First-principles data

LaIrBiO6 [No. 163] was studied in SevenNet-l3i5 (machine-learned potential) (remark: without LO-TO splitting), where its highest optical phonon frequency at Γ equals 620 cm⁻¹.
Mo4CuGeC2 [P-6m2] was studied in MACE-MPA-0 (machine-learned potential) (remark: without LO-TO splitting), where its highest optical phonon frequency at Γ equals 396 cm⁻¹.
Within MACE-MPA-0 (machine-learned potential), In2BiTe [R-3m] (remark: without LO-TO splitting) is found to have a highest optical phonon frequency at Γ of 100 cm⁻¹.
Within GGA-PBEsol, UAsTe [No. 129] (remark: without LO-TO splitting) is found to have a highest optical phonon frequency at Γ of 193 cm⁻¹.